Simulation summary

Crystal, Symmetry, Method, Mean interatomic distance between titanium and its 4 nearest neighbouring atoms [Å]
TiSiN₂O, #4, GGA-PBE, 1.897